Computed values

Within rev-vdW-DF2, HgSiPH [P3m1] (remark: without LO-TO splitting) is found to have a highest Γ-point phonon frequency of 2078 cm⁻¹.